crystal & system & theory & remark & log10 of the reaction probability per collision from the gas (300 °C, if the layer doesn't block it) \\
\hline
HCOOH(a) → HCO(a) + OH(a) on Mo(321) precovered with 3.6 × 10¹⁴ N(CH$_{3}$)$_{2}$/cm² & A = 1.11 nm² & harmonic transition-state theory on RPBE//rev-vdW-DF2 & any barrier to entering the layer is left out; only an estimate, as no saddle converged & -5.0 \\
reaction Ru(CH2CHCHCH2)(PhEt)* → Ru(CH2CHCHCH)(PhEt)* + H* on Ru(10-15) precovered with 11.8 H per nm² & 1.69 nm² cell, PhEt: ethylbenzene & harmonic transition-state theory on RPBE//rev-vdW-DF2 & the barrier may be too low, as DFT didn't follow the whole path; may be too fast, as any rise to the separated fragments isn't counted & -11.3 \\